DFT results

r2SCAN gives Nb2Y5LaO14 (C2/m, no. 12) (remark: doubtful: the cell and its end members may not have kept one structure) an excess enthalpy over a mechanical mixture of Cmcm La3NbO7 and Cmcm Y3NbO7 of -17.86 meV atom⁻¹. MACE-MPA-0 (machine-learned potential) predicts that Nb2Y3La3O14 (C2, no. 5) (remark: doubtful: the cell and its end members may not have kept one structure) has an excess enthalpy over a mechanical mixture of Cmcm La3NbO7 and Cmcm Y3NbO7 of 4.875 meV atom⁻¹.